1. ordered Cd0.5Zn0.5Te (space group Cm, monoclinic), fluorine incorporated on the tellurium sublattice (FTe), at (0.05, 0, 0.7), Wyckoff 2a: r²SCAN+rVV10 with HSE06 band edges transition level (+/-) above E_v 0.97 eV, transition level (+/-) below E_c 0.87 eV
2. hexagonal lanthanum oxide, carbon incorporated on the lanthanum sublattice (CLa): r2SCAN meta-GGA (remark: C_La(-3) can rearrange into a lower defect; C_La can rearrange into a lower defect; the host may rearrange around C_La(-3)) transition level (+/3-) above E_v 3.25 eV
3. La3Ti2O7 (lanthanum titanium oxide) (space group I4/mmm, tetragonal), (101) surface, top layer half a plane of La, then O, La and O: r2SCAN meta-GGA E_surf 1.06 J m-2
4. MgV4O10 (space group P-1), (001) surface, ending in O over V: r²SCAN+U calculated E_gap at the surface 0.88 eV
5. rock salt sodium bromide, Schottky vacancy pair: RPA+ on HSE06's orbitals formation energy for well-separated, fully charged defects 2.08 eV
6. Gd-Al compound GdAl (space group Cmcm, orthorhombic), (110) surface, top layer half a plane of Gd, then half a plane of Gd and Al: r2SCAN meta-GGA direction-averaged surface stress (tensile positive) 1.0 N/m
7. pyrite-type SnO2 (space group Pa-3), (110) surface, ending in O over Sn2O2: r2SCAN meta-GGA change in distance of the outermost O atoms from the slab midplane on relaxation 0.12 Å
8. wurtzite AlN (space group P63mc), Li on Al's site next to S on N's site: HSE06 hybrid DFT (remark: shallow levels aren't counted) maximum stable charge 2 e, lowest stable charge state -1 e
9. Rb2PuI6 (rubidium plutonium iodide) (space group P-1, triclinic): r²SCAN+rVV10 nearest-neighbour Pu–I distance 2.98 Å, nearest-neighbour Rb–I distance 3.74 Å
10. V-Mn-Ru compound V3Mn2Ru (space group P4/mmm, tetragonal), (100) surface, top layer Mn2Ru, then 3 V: r2SCAN meta-GGA work function 3.90 eV
11. HfZr5C6 (hafnium zirconium carbide) (space group C2/m, monoclinic): r2SCAN meta-GGA nearest-neighbour Hf–C distance 2.34 Å, nearest-neighbour Zr–C distance 2.35 Å
12. CuAu-ordered Ga0.5Al0.5As(112) surface (space group P-4m2, tetragonal), top layer GaAlAs2, then GaAlAs2: r2SCAN meta-GGA E_surf 0.79 J m-2
13. manganese metagermanate(010) surface (space group C2/c, monoclinic), top layer 2 O, then Mn: r²SCAN+U calculated E_gap at the surface 1.64 eV
14. monoclinic HfO2 (space group P21/c), Ta on Hf's site next to interstitial N: HSE06 hybrid DFT (remark: Ta_Hf–N_i can rearrange into a lower defect; N_i can rearrange into a lower defect) binding energy E_b for Fermi level at the host's own trapped hole's level (energy released on pairing) -0.14 eV, binding energy E_b for E_F = E_v + E_g/2 (energy released on pairing) 0.55 eV, binding energy E_b for neutral defects (energy released on pairing) 2.53 eV
15. BeZnGe2As4 (space group I-4, tetragonal), iron incorporated on the zinc sublattice (FeZn): r²SCAN with HSE06 band edges E_ZPL (hole capture, initial charge -1) 0.78 eV, relaxation energy for hole capture in charge state -1 0.09 eV, photoluminescence peak energy for radiative recombination of a valence-band hole with the defect in charge state -1 0.70 eV, 300 K emission peak width (FWHM) for capture of a VBM hole by the -1 charge state 0.16 eV
16. Ba2GeTe2Se2 (space group P21/m, monoclinic), missing tellurium atom (VTe), Wyckoff position 2e (0.61, 0.25, 0.91), at the chemical potential limit most favorable to the defect: r²SCAN+rVV10 with HSE06 band edges (remark: further charges may be stable) E_f(q = +2, E_F = E_VBM) 1.04 eV, E_f(q = +1, E_F = E_VBM) 0.90 eV, E_f(q = 0, E_F = E_VBM) 1.03 eV
17. Zr6CuTe2 (space group P-62m), (11-20) surface, ending in Zr over 2 Zr and, on the other side, ending in 2 Zr over CuTe2: r2SCAN meta-GGA average surface formation energy 1.48 J m-2, mean tensile surface stress τ (in-plane average) 1.2 N/m
18. RhSbAs (space group P21/c, monoclinic), germanium incorporated on the arsenic sublattice (GeAs), at the allowed chemical potentials that minimize its formation energy: r²SCAN with HSE06 band edges E_f(q = 0, E_F = E_VBM) 0.54 eV, E_f(q = -1, E_F = E_VBM) 0.54 eV
19. AuAlS2 (gold aluminum sulfide) (space group C2/c, monoclinic): HSE06 hybrid DFT calculated monolayer band gap 4.08 eV
20. BaZn2P2 (space group I4/mmm), (103) surface, ending in Zn over P, from the bulk band edges: r2SCAN meta-GGA EA 3.65 eV
21. β-gallium oxide (space group C2/m, monoclinic), gallium–sulfur defect pair (Ga_i–S_O): r2SCAN meta-GGA (remark: S_O–Ga_i(+3) may not be converged) metastable transition level (4+/3+) above E_v -0.46 eV, metastable triple donor level (3+/2+) above E_v 2.94 eV
22. Ru-Ga compound RuGa2 (space group Fddd, orthorhombic), missing gallium atom (VGa): r²SCAN with HSE06 band edges acceptor ionization energy (0/-) 0.00 eV, acceptor level (0/-) below E_c 0.58 eV, double acceptor level (-/2-) above E_v 0.00 eV, double acceptor level (-/2-) below E_c 0.58 eV, triple acceptor level (2-/3-) above E_v 0.01 eV, triple acceptor level (2-/3-) below E_c 0.58 eV
23. magnesium tetraphosphide (space group P21/c, monoclinic), selenium incorporated on the phosphorus sublattice (SeP), 4e site (0.25, 0.21, 0.75): r²SCAN with HSE06 band edges donor level (+/0) above E_v 1.06 eV, donor ionization energy (+/0) 0.14 eV
24. Sm-Cu-Sn compound SmCuSn (space group P63mc, hexagonal), (0001) surface, top layer Sm, then Sn: r2SCAN meta-GGA work function 3.21 eV
25. Zn2In2Se5 (space group R3m): r²SCAN+rVV10 vacuum level difference between the two sides of the monolayer 3.36 eV, vertical distance between the top and bottom atoms of a layer 13.34 Å, relaxation strain of the exfoliated layer -0.2 %, bulk interlayer spacing 16.06 Å, closest interlayer contact distance 3.54 Å
26. SrBe2N2 (strontium beryllium nitride) (space group I4/mcm, tetragonal), carbon incorporated on the nitrogen sublattice (CN): r²SCAN with HSE06 band edges E_ZPL (hole capture, initial charge -1) 1.98 eV, relaxation energy for hole capture in charge state -1 0.89 eV, mean phonon energy E_ph for capture of a hole by the -1 charge state 59 meV, lower bound on the HR factor for hole capture at charge -1 15.1, classical barrier ΔE_b for non-radiative hole capture in the -1 charge state 0.34 eV, photoluminescence peak energy for radiative recombination of a valence-band hole with the defect in charge state -1 1.10 eV
27. Sr8Bi4OF2 (space group I4/mmm), (103) surface, ending in SrO over Sr, from the bulk band edges: r²SCAN+rVV10 ionization potential (IP) 2.30 eV
28. Nb-Sn compound NbSn2 (space group Fddd, orthorhombic), neutral missing niobium atom (VNb), in the niobium-rich limit: r2SCAN meta-GGA E_f (unrelaxed) 1.70 eV, change in net magnetisation 0.0 Bohr magnetons
29. LaAuSe2 (space group Pbcm), (100) surface, ending in half a plane of Au over Se, from the bulk band edges: HSE06 hybrid DFT EA 3.83 eV
30. RbNaLi6Si2O8 (space group C2/m), (100) surface, ending in Rb over 2 O, from the bulk band edges: r2SCAN meta-GGA ionization potential (IP) 3.99 eV
31. Na2YMoO4(PO4) (space group Ibca, orthorhombic), (001) surface, top layer 2 O, then Mo, from the bulk band edges: HSE06 hybrid DFT EA 2.93 eV
32. ordered Mg0.2Cd0.8Te (space group R3m, rhombohedral), aluminum incorporated on the magnesium sublattice (AlMg), at the allowed chemical potentials that minimize its formation energy: r²SCAN+rVV10 with HSE06 band edges E_f(q = +1, E_F = E_VBM) -0.88 eV, E_f(q = 0, E_F = E_VBM) 0.89 eV, E_f(q = -1, E_F = E_VBM) 3.40 eV